Formula  System  Method  Remark  C_Q(¹⁷O) [MHz]  EFG asymmetry parameter η
low-density amorphous InGaZnO₄ (5.53 g/cm³)  O atom (bonded to 2 Ga and 1 Zn; 3.51 Å from the defect) at interstitial H (charge -1; as H on metal; nearest metals In at 1.9 Å, In at 2.0 Å, Zn at 2.2 Å, Ga at 3.2 Å and Zn at 3.3 Å)  DFT-r2SCAN  such values missed their lab check; a learned potential made the glass; usually not the lowest form at this charge  5.36  0.69